DFT results

compound	space group	theory	heat of formation [eV atom⁻¹]
Co₂HfSnO₆	P2₁/c, No. 14	r²SCAN+U+rVV10	-2.15